Q: What does DFT-r2SCAN give for N on O's site in amorphous InGaZnO4 (cooled at 270 K/ps) (at an O site originally bonded to Ga at 1.84 Å, Zn at 2.05 Å, In at 2.14 Å, Zn at 2.18 Å) (remark: a learned potential made the glass; not checked against measurements, and a related check on crystals missed; a single hole may be bound too weakly; one site in one model)?
A: The transition level below conduction band (0/-1) is 0.74 eV and the transition level above valence band (0/-1) is 0.49 eV.